DFT results

antipolar o-phase of ZrO2 with space group P 2_1/b 2_1/c 2_1/a (Pbca), ε_xx = ε_yy = -2% referred to the polar phase's (001) plane, this phase's own lowest-energy orientation; r²SCAN+rVV10 (remark: not checked against measurements); pseudocubic short-axis length 4.960 Å; second-longest pseudocubic lattice parameter 5.165 Å; pseudocubic long-axis length 5.265 Å
Sc-substituted m-phase HfO2 (P21/c) with a Sc cation fraction of 6.25% and a compensating O-vacancy fraction of 1.56%, epitaxially strained to the (001) plane of the polar phase at +3% biaxial strain, in its own lowest-energy orientation, single Hf30Sc2O63 SQS; DFT (LDA) (remark: not checked against measurements); pseudocubic short-axis length 5.033 Å; second-longest pseudocubic lattice parameter 5.126 Å; pseudocubic long-axis length 5.329 Å
antipolar orthorhombic (Pbca) HfO2 doped with 3.12 cat.% Ba, charge-compensated by oxygen vacancies on 1.56% of the O sites, epitaxially strained to the (111) plane of the polar phase at -2% biaxial strain, in its own lowest-energy orientation, single Hf31BaO63 SQS; DFT-r2SCAN (remark: not checked against measurements); pseudocubic short-axis length 4.982 Å; second-longest pseudocubic lattice parameter 5.063 Å; pseudocubic long-axis length 5.217 Å
tetragonal P42/nmc ZrO2 with In and Nb substituting 12.5% and 12.5% of the cations, respectively, zero external stress, random alloy modelled by one Zr24In4Nb4O64 SQS; r²SCAN+rVV10 (remark: not checked against measurements); pseudocubic short-axis length 5.079 Å; second-longest pseudocubic lattice parameter 5.082 Å; pseudocubic long-axis length 5.242 Å
tetragonal (P42/nmc) HfO2 with Al on 12.5% of the cation sites and compensating vacancies on 3.12% of the O sites, with the dopants filling adjacent cation planes in turn, normal to the polar phase's a axis, stress-free, Hf28Al4O62 cell; DFT-HSE06 (remark: not checked against measurements; the tetragonal cell is distorted, and is tetragonal only on average); pseudocubic short-axis length 5.023 Å; second-longest pseudocubic lattice parameter 5.068 Å; pseudocubic long-axis length 5.148 Å
monoclinic (P21/c) HfO2 with Y on 18.8% of the cation sites and compensating vacancies on 4.69% of the O sites, stress-free, one quasi-random Hf26Y6O61 cell; DFT-HSE06 (remark: not checked against measurements); pseudocubic short-axis length 5.198 Å; second-longest pseudocubic lattice parameter 5.205 Å; pseudocubic long-axis length 5.338 Å
tetragonal (P42/nmc) phase of Hf0.5Zr0.5O2 doped with Mg on 3.12% of cation sites, with 1.56% of the O sites vacant for charge compensation, epitaxially strained to the (111) plane of the polar phase at +2% biaxial strain, in its own lowest-energy orientation, single Zr16Hf15MgO63 SQS; DFT (LDA) (remark: not checked against measurements; the tetragonal cell is distorted, and is tetragonal only on average); pseudocubic short-axis length 5.032 Å; second-longest pseudocubic lattice parameter 5.068 Å; pseudocubic long-axis length 5.147 Å
monoclinic (P21/c) HfO2 with uncompensated vacancies on 1.56% of the O sites, clamped to the polar phase's (001) plane at +2% biaxial strain, in its own lowest orientation, Hf32O63 cell; DFT-r2SCAN (remark: not checked against measurements); pseudocubic short-axis length 5.127 Å; second-longest pseudocubic lattice parameter 5.130 Å; pseudocubic long-axis length 5.349 Å
tetragonal (P42/nmc) Hf0.5Zr0.5O2 with Ce on 37.5% of the cation sites, stress-free, one quasi-random Ce12Hf10Zr10O64 cell; DFT-r2SCAN (remark: the tetragonal cell has distorted in this method); pseudocubic short-axis length 5.218 Å; second-longest pseudocubic lattice parameter 5.240 Å; pseudocubic long-axis length 5.326 Å
Hf0.5Zr0.5O2:Lu,Nb (12.5 and 12.5 cat%, respectively) in the monoclinic P21/c phase, zero external stress, random alloy modelled by one Hf12Zr12Lu4Nb4O64 SQS; DFT-r2SCAN (remark: not checked against measurements); pseudocubic short-axis length 5.134 Å; second-longest pseudocubic lattice parameter 5.207 Å; pseudocubic long-axis length 5.317 Å
Pb-doped orthorhombic Pbcn HfO2 with 6.25% of cation sites doped and charge-compensating O vacancies on 3.12% of O sites, zero external stress, random alloy modelled by one Hf30Pb2O62 SQS; r²SCAN+rVV10 (remark: not checked against measurements); pseudocubic short-axis length 4.947 Å; second-longest pseudocubic lattice parameter 5.200 Å; pseudocubic long-axis length 5.648 Å
tetragonal P42/nmc phase of ZrO2 with Gd (12.5% of cation sites) and Si (6.25% of cation sites), charge-balanced by vacancies on 3.12% of the O sublattice, zero external stress, random alloy modelled by one Zr26Gd4Si2O62 SQS; DFT-PBEsol (remark: not checked against measurements; the tetragonal cell is distorted, and is tetragonal only on average); pseudocubic short-axis length 5.090 Å; second-longest pseudocubic lattice parameter 5.140 Å; pseudocubic long-axis length 5.145 Å
Si-doped t-HfO2 (P42/nmc, 6.25% Si on cation sites), epitaxially strained to the (111) plane of the polar phase at +2% biaxial strain, in its own lowest-energy orientation, single Hf30Si2O64 SQS; DFT-PBEsol (remark: not checked against measurements; the tetragonal cell is distorted, and is tetragonal only on average); pseudocubic short-axis length 5.022 Å; second-longest pseudocubic lattice parameter 5.115 Å; pseudocubic long-axis length 5.188 Å
monoclinic (P21/c) ZrO2 with Nb on 12.5% of cation sites and N on 6.25% of anion sites, zero external stress, random alloy modelled by one Zr28Nb4O60N4 SQS; DFT-r2SCAN (remark: not checked against measurements); pseudocubic short-axis length 5.132 Å; second-longest pseudocubic lattice parameter 5.198 Å; pseudocubic long-axis length 5.325 Å
Ti-doped t-Hf0.5Zr0.5O2 (P42/nmc, 37.5% Ti on cation sites), zero external stress, random alloy modelled by one Ti12Hf10Zr10O64 SQS; DFT-r2SCAN (remark: not checked against measurements; the tetragonal cell is distorted, and is tetragonal only on average); pseudocubic short-axis length 4.957 Å; second-longest pseudocubic lattice parameter 5.007 Å; pseudocubic long-axis length 5.281 Å
monoclinic (P21/c) ZrO2 with Ge on 3.12% of the cation sites, stress-free, one quasi-random Zr31GeO64 cell; DFT-PBEsol (remark: not checked against measurements); pseudocubic short-axis length 5.122 Å; second-longest pseudocubic lattice parameter 5.186 Å; pseudocubic long-axis length 5.311 Å